DFT results

Pd diffusion along the coincidence interface of Cu(111) with N-terminated WC-type TaN(0001), matched at 4:3 surface cells, rotated by 30°, TaN strained by -0.6% and -0.6% by GGA-PBEsol (remark: the same calculation in r2SCAN missed its lab check; an idealized interface) → activation energy for migration of the Pd–vacancy pair on Cu sites along [1̄01] 1.20 eV, activation energy for migration of the Pd–vacancy pair on Cu sites along [12̄1] 1.20 eV